ordered In0.5Ga0.5Sb [P3m1, no. 156], on the lattice of InAlSb2 by PBEsol -> mean distance to the nearest neighbour 2.705 Å, mean distance from the Ga site to its 4 nearest neighbours 2.698 Å